PBEsol predicts that Ba3Pd3Zn3CdSi2 (space group Cm) has a lowest zone-center optical phonon frequency (negative if imaginary) of 39.71 cm^-1. LDA predicts that O₄Sc₂Sr (space group Fd-3m) has a calculated minimum direct band gap of 3.854 eV. r²SCAN0 predicts that Cd₄Mg₂S₃Se₃ (space group P3m1) (+2% equibiaxial strain in (0001)) has a calculated minimum direct band gap of 3.019 eV. PBEsol predicts that AlMo₄Ti₅ (space group P4/mmm) has a lowest zone-center optical phonon frequency (negative if imaginary) of 20.32 cm^-1. sX-LDA predicts that CdZn5S3Te3 (space group P3m1) has a calculated minimum direct band gap of 0.268 eV. PBEsol gives CsLaIn2I6 (space group R3) (+1.6% biaxial strain in the (0001) plane, other dimensions held) (remark: without LO-TO splitting) an ω_max(Γ) of 127 cm^-1. vdW-DF-cx gives In₂Rh (space group I4/mcm) a formation energy from the elements of -0.32 eV/atom. TM gives Cu2NiSnO4 (space group P2/m) (remark: doubtful: it includes the strain energy of another functional's geometry) a formation energy from the elements of -1.01 eV/atom. HSE12 gives AlGaO₈V₂ (space group Cm) (remark: doubtful) an electron effective mass m* of 2.14 m_e. r2SCAN gives SiGe3O8 (space group C2) a cell volume per atom of 14.5 A^3/atom. r²SCAN+SOC predicts that Cu10InSn (space group C2/m) has a formation energy from the elements of 0.03 eV/atom. HSE06 gives CuSnZr (space group P6₃/mmc) (remark: doubtful: it includes the strain energy of another functional's geometry) a ΔE relative to P63mc of 4.11 meV per atom. r2SCAN predicts that Pb₃S₃Se₂Sn₂ (space group R3m) (pressurized to 2 GPa) has a cell volume per atom of 26.0 A^3/atom. PBEsol gives MgOY₃ (space group Pmmm) a N(E) within ~0.2 eV of E_F of 0.779 states/eV per atom, a modulus of rigidity (Hill average) of 37.25 GPa, an E_Hill of 93.18 GPa, a ħω_p (directional average) of 3.559 eV, a product of resistivity and electron mean free path, averaged over directions of 15.47 10⁻¹⁶ Ω m² and a Poisson's ratio (Voigt–Reuss–Hill average) of 0.251. PBEsol gives AlB2-type B₂Sc a N(E) within ~0.4 eV of E_F of 0.295 states/eV per atom, a ħω_p (directional average) of 5.686 eV, an unscreened plasma energy in the basal plane of 5.818 eV, a c-axis Drude plasma frequency of 5.412 eV, a product of resistivity and electron mean free path, averaged over directions of 9.602 10⁻¹⁶ Ω m² and a product of resistivity and electron mean free path in the ab plane of 9.071 10⁻¹⁶ Ω m². r2SCAN predicts that Ta₂V₅ (space group I4/mmm) (at the lattice parameters of Ta₂Nb₅) has a mean distance to the closest neighbouring atom of 2.822 Å and a mean distance d_avg of the 8 nearest atoms from the V site of 2.815 Å. PBEsol predicts that In₂NiPd (space group P4/mmm) has an elastic modulus C13 of 127.6 GPa, an elastic modulus C33 of 163.2 GPa, an elastic modulus C44 of 64.51 GPa, a ħω_p (directional average) of 7.046 eV, an unscreened plasma energy in the basal plane of 7.147 eV and a c-axis Drude plasma frequency of 6.840 eV. HSE06 predicts that Mo₃Ta₂ (space group R-3m) (at the lattice parameters of V₂Mo₃) has a N(E) within ~0.2 eV of E_F of 0.368 states/eV per atom. TASK predicts that Ag₃As₂O₈Sc (space group C2/m) (pressurized to 8 GPa) has a calculated minimum direct band gap of 2.377 eV. r²SCAN+SOC predicts that Ag₂AlCu₅ (space group I4/mmm) has a formation energy from the elements of 0.02 eV/atom. HSE06 predicts that PbS₂Sr (space group P4/mmm) has a calculated bandgap energy of 1.28 eV. r2SCAN gives Cr₂V (space group I4/mmm) an a-axis lattice constant of 2.867 Å, a c lattice constant of 8.658 Å, a mass per unit volume of 7.230 g/cm3 and a mean distance to the closest neighbouring atom of 2.468 Å. WC gives Pb₂S₃Sr (space group P-3m1) (remark: doubtful: it includes the strain energy of another functional's geometry) a formation energy from the elements of -1.10 eV/atom. PET-OMat-S (machine-learned potential) predicts that Ga₂HgSeTe₃ (space group P1) (remark: without LO-TO splitting) has an ω_max(Γ) of 216 cm^-1.